Calculated properties

compound	space group	system	theory	volume [Å³/atom]
Nb5CuB3	Cmcm, No. 63	-	r2SCAN	13.0
In2Ti2O7	C2/m, No. 12	-	r2SCAN	13.7
WMo2N6	P-62m, No. 189	-	r2SCAN	9.5
Mn2TiSn	Fm-3m	-	r2SCAN	16.2
CeScCdH7	P-1, No. 2	-	r2SCAN+rVV10	10.4
FeGaB	P2/c, No. 13	-	r2SCAN	11.3
Gd3O4	P21/c, No. 14	-	r2SCAN	17.1
Mn4Rh3Pt	R-3m	-	r2SCAN	14.3
Zr2Nb4Mn7	R-3m, No. 166	-	PBEsol	14.1
CaMnN2	Fdd2, No. 43	-	r2SCAN	12.5
Mo2O3	P4/mbm, No. 127	treated as non-magnetic	r2SCAN	13.4
Li13Mn4(PO4)3P4	I-42m	-	HSE06	12.2